With r2SCAN+rVV10, we obtain for the reaction As-Se + H2O → As-OH + H-Se of one molecule with one As-Se bond in amorphous As2Se3 (at one 2.4 Å bond picked as typical, with the attacked As bonded to 3 Se, and the leaving Se to 1 Se and 1 As at an angle of 97° to the bond, before the molecule comes) (remark: a learned potential made the glass) a partial charge of the attacked arsenic from Bader analysis of 0.50 e and an AIM charge on the departing selenium atom of -0.19 e.